Si monovacancy near the interface between HfO2 and Si(001), 4.6 Å into the Si from interface 2, the lower (001) face of Si against HfO2, at a site bonded to 4 Si by HSE06 (remark: one site in one model; one charge is only metastable; this method missed its lab check; includes rebonding) → E − Ev of Si for the vertical +2 → +1 transition 0.12 eV, energy gained by relaxing the defect in charge state +1 from the geometry of charge state +2 0.26 eV, E − Ev of Si for the vertical +1 → +2 transition -0.33 eV, energy gained by relaxing the defect in charge state +2 from the geometry of charge state +1 0.19 eV, mass-weighted distortion ΔQ (+2/+1) 2.9 amu^½ Å